formula, symmetry, system, functional, remark, result
GaAs, "F-43m, No. 216", "C_Ga at the As-core Lomer edge dislocation, Burgers vector 1/2⟨110⟩, line along ⟨110⟩, glide plane (001), core structure: 5/7 ring, one defect per 16.0 Å of line", r2SCAN, not checked against measurements; the crystal between the cell's cores is strongly sheared, ε(+1/0) − E_VBM in the bulk 0.85 eV
C, "Fd-3m, No. 227", "tin replacing carbon at the Shockley partial of 90° character, Burgers vector 1/6⟨112⟩, line along ⟨110⟩, glide plane (111), core structure: glide set, with the double-period reconstruction, one defect per 10.1 Å of line", r2SCAN, not checked against measurements, "charge transition level ε(+1/0) at the dislocation core, relative to the bulk VBM 0.06 eV; charge transition level ε(0/-1) at the dislocation core, relative to the bulk VBM 2.63 eV"
SiC, "F-43m, No. 216", "Mg_Si substitutional defect in the Si core of a pure-edge Lomer dislocation, Burgers vector 1/2⟨110⟩, line along ⟨110⟩, glide plane (001), core structure: 5/7 ring, one defect per 12.3 Å of line", HSE06 on r2SCAN geometries, not checked against measurements; the crystal between the cell's cores is strongly sheared, ε(-1/-2) − E_VBM in the bulk 1.29 eV